Simulation summary

Compound & System & Method & Remark & ⁶⁷Zn NQCC (C_Q) [MHz] & EFG asymmetry parameter η \\
\hline
amorphous InGaZnO$_{4}$ (a-InGaZnO$_{4}$) & Zn atom (bonded to 4 O; 3.93 Å from the defect) at an O vacancy (charge 0; the missing O was bonded to 1 Ga and 3 Zn; nearest metals Zn at 1.7 Å, Zn at 1.8 Å, Ga at 1.8 Å, Zn at 2.6 Å and In at 3.4 Å) & r2SCAN & such values missed their lab check; a learned potential made the glass & 15.4 & 0.82 \\